First-principles data

Crystal, Symmetry, Method, Atomic volume [Å³/atom]
YIr₃Ga₂, P6/mmm, r2SCAN meta-GGA, 17.0